Simulation summary

Calculations on SrPtGa3 in #107 with vdW-DF2 yield a formation energy of -0.66 eV per atom.
With hybrid DFT (HSE06), we obtain for AlZn in #141 (remark: doubtful: it includes the strain energy of another functional's geometry) a formation energy of 0.05 eV per atom.